First-principles data

Gd2(CO3)3 (I213) | DFT-r2SCAN | magnetisation 0.83 T
KSmHP3O10 (P-1) | DFT-r2SCAN | elastic constant (C44) 22.9 GPa | elastic constant (C55) 26.0 GPa | elastic constant (C66) 31.0 GPa | elastic constant (C14) 5.1 GPa | elastic constant (C15) -4.4 GPa | elastic constant (C16) -5.1 GPa
BaZnIn2Sn (Imm2) | DFT-r2SCAN | electrons per atom (filled shells, Ba 5p) 6.0 | band centre from the Fermi level (filled shells, Ba 5p) -14.13 eV | electrons per atom (filled shells, Zn 3d) 10 | band centre from the Fermi level (filled shells, Zn 3d) -7.68 eV | electrons per atom (filled shells, In 5s) 1.4 | band centre from the Fermi level (filled shells, In 5s) -5.47 eV
C22H16CoN14S2 (P-1) | DFT-HSE06 | calculated band gap 3.46 eV
Rb2TlIrO4 (I-4m2) | r2SCAN shifted to the HSE06 gap | refractive index at 589 nm (across c) 2.18 | refractive index at 589 nm (along c) 1.68
Sc4Co2Pt (R-3m) | DFT-r2SCAN | sizes of spin moments (with spin-orbit coupling, Co) 1.00 μB
Fe2MoAl (Fm-3m) | DFT-r2SCAN | elastic constant (C11) 237 GPa | elastic constant (C12) 118 GPa | elastic constant (C44) 127 GPa
C13H11CuN3O6 (P-1) | r2SCAN+rVV10 | electron mass (at 23° from [11−1]) 36 m_e